crystal & symmetry & theory & result \\
\hline
Ca$_2$FeIrO$_6$ & C2/m, no. 12 & r2SCAN+U & abs(m$_{spin}$) on Fe (SOC) 3.95 μ_B; abs(m$_{spin}$) on Ir (SOC) 0.81 μ_B; abs(m$_{spin}$) on O (SOC) 0.21 μ_B; net spin moment with SOC 6.74 μB per formula unit \\
Zr$_5$PdSb$_3$ & P6$_3$/mcm, no. 193 & r2SCAN & Sb 5p orbital occupancy per atom 3.6; barycentre of the filled part of the Sb 5p band referenced to the Fermi energy -3.67 eV \\
CsCdAuS$_2$ & Cmme, no. 67 & r2SCAN+rVV10 & bulk modulus 26 GPa \\
YCuAgAl & F-43m, no. 216 & r2SCAN & ΔH$_f$ -0.32 eV per atom \\
HoFe₄Al₈ & I4/mmm, #139 & r2SCAN & ħω_p (intraband, unscreened) 3.96 eV; lowest of the three principal unscreened plasma energies 3.03 eV; position of the lowest plasmon resonance 17.46 eV; opaque-surface solar absorptance α$_{sol}$ 44 %; visible light transmittance of a 10 nm film 29 %; hyperbolic window width 0.00 eV \\
C$_{11}$H$_{14}$N$_4$O$_5$ & P-1, no. 2 & r2SCAN+rVV10 shifted to the HSE06 gap & static refractive index n(0) 1.74; ε$_{inf}$ 3.04; RI at 589 nm 1.79; static electronic birefringence 0.240; birefringence Δn at 589 nm 0.274; Abbe no. 23 \\
HoI2Cl & C2/m & r2SCAN+rVV10 & m$_h$* at 4° from [101] 0.59 m_0; m$_h$* along b 2.0 m_0; m$_h$* at 5° from [10−1] 2.0 m_0 \\
TlCa$_2$BiCl$_8$ & P2/m, no. 10 & r2SCAN+rVV10 & E(VB) − E(VB−1) 0.95 eV \\